The reaction Zn(C2H5)2(g) → ZnC2H5* + C2H5* (dissociative adsorption; ZnC2H5 goes to the P atom and C2H5 to the In atom) at the two atoms of one dimer (bare In and bare P) on mixed-dimer (2×4) reconstruction of clean InP(001) (cell cross-section 2.77 nm² parallel to the surface) was studied in r²SCAN+rVV10, where its product-state bond length of the newly formed Zn–P bond equals 2.22 angstrom and its product-state bond length of the newly formed C–In bond equals 2.19 angstrom.